Calculated properties

When Au3Ag (space group C2/m) is calculated with DFT (PBEsol), the closest atom–atom distance is 2.867 Å. When GaCsS2-mC16 is calculated with r2SCAN meta-GGA, the closest atom–atom distance is 2.287 Å. When ordered AlP0.25As0.75 (space group Cm, monoclinic) is calculated with DFT (PBE), the closest atom–atom distance is 2.393 Å. When Sn2Sb2SeTe4 (space group Cm, monoclinic) is calculated with DFT (PBEsol), the closest atom–atom distance is 2.739 Å.